Fe5NiGa2 (I4/mmm) / r2SCAN (remark: doubtful: the cell and its end members may not have kept one structure) / ΔE$_{mix}$ vs. Pm$\bar{3}$m Fe$_3$Ga and Pm$\bar{3}$m Ni$_3$Ga: 14.61 meV/atom